We ran r2SCAN on Pd8Ga2Te [C2/m, #12] and found that its elastic tensor component C11 is 133 GPa, its elastic tensor component C12 is 115 GPa, its elastic tensor component C13 is 119 GPa, its elastic tensor component C22 is 198 GPa, its elastic tensor component C23 is 149 GPa and its elastic tensor component C33 is 190 GPa.